First-principles data

At the r²SCAN level, Mn substituting for Mo at the (114)[1-10] symmetric tilt grain boundary in C11b MoSi2 (one solute atom per 0.81 nm²) (remark: not checked against measurements) shows an E_seg at the most stable segregation site, relative to a substitutional site in bulk MoSi₂ (negative if bound) of -0.84 eV.
At the r²SCAN level, substitutional Mn on an Si site at the coincidence interface between tetragonal MoSi₂(110) and O-terminated α-quartz SiO₂(0001) (substituting on the most open Si site, one solute atom per 1.59 nm², matched at 9:7 surface cells, rotated by 19°, SiO2 strained by 4.4% and 4%) (remark: not checked against measurements; an idealized interface, with no sites tried inside the SiO2; the partner has distorted) shows an E_seg relative to a substitutional site in bulk MoSi₂ (negative if bound) of -0.37 eV.
According to r²SCAN, Mn_Si substitutional defect at the coincidence-site interface of tetragonal-phase MoSi₂(110) and N-terminated TiN(111) (substituting for Si 1.3 Å from the interface plane, one solute atom per 0.71 nm², matched at 4:9 surface cells, rotated by 0.1°, TiN strained by 0.9% and 0.6%) (remark: not checked against measurements; an idealized interface, with no sites tried inside the TiN) has an E_seg relative to a substitutional site in bulk MoSi₂ (negative if bound) of -1.04 eV.